Simulation summary

peroxy linkage formed by self-trapped holes (charge state +2) in an amorphous oxide of In and Zn in the atomic ratio 1:2, on atoms within a few Å of an O site at the top of the valence band, originally bonded to Zn at 1.89 Å, Zn at 2.00 Å, In at 2.17 Å, In at 2.51 Å, Fermi level at the conduction band minimum, against the perfect film by DD-PBE0 (remark: a learned potential made the glass; not checked against measurements, and a related check on crystals missed; one site in one model; includes a lasting rearrangement of the glass) -> formation energy (charge +2) 3.40 eV